Computed values

Q: What does DFT-HSE06 give for a neutral Hf antisite on the Fe site (Hf(Fe)) (16-fold site) in HfFe5 (space group F-43m) (24-atom cell)?
A: The density of states N(E) averaged over approximately EF ± 0.4 eV is 0.231 states/eV per atom, the DOS spin polarization near EF is 26.28 %, the total magnetization of the cell is 44.47 μB and the largest atomic spin magnetic moment is 3.166 μB.